Computed values

Within r2SCAN+rVV10, a short-circuited TiC(001)/KNbO3(001)/TiC(001) heterostructure with KNbO3 in the tetragonal P4mm phase (16 cation planes thick, ending in NbO2 below and KO above, rock-salt TiC strained to fit the film, abrupt single-domain model, polarized away from the top interface, at the interface that the polarization points toward) (remark: not checked against measurements; the electrode is strained by up to 8.1%) is found to have a distance along the interface normal from the film's last cations to the 1st electrode layer of 2.25 angstrom, a buckling Δz of the first electrode plane of 0.22 angstrom, an areal charge density σ of the nearer electrode half from Bader analysis of -0.05 e/nm², a mean Bader charge on the outermost oxygen atoms of the film of -1.25 e and a z(outermost O) − z(outermost cations) in the film (z pointing outward) of 0.05 angstrom.
Within r2SCAN+rVV10, a shorted parallel-plate capacitor made of (0001)-oriented WZ GaN and (111)-oriented, hafnium-terminated HfN electrodes (8 cation planes thick, rock-salt HfN strained to fit the film, single domain, at the interface that the polarization points away from) (remark: not checked against measurements; an interface reacted) is found to have a distance along the interface normal from the film's last cations to the 1st electrode layer of 3.05 angstrom, a buckling Δz of the first electrode plane of 0.00 angstrom, an areal charge density σ of the nearer electrode half from Bader analysis of 15.66 e/nm², a mean Bader charge on the outermost nitrogen atoms of the film of -1.65 e and a z(outermost N) − z(outermost cations) in the film (z pointing outward) of 2.07 angstrom.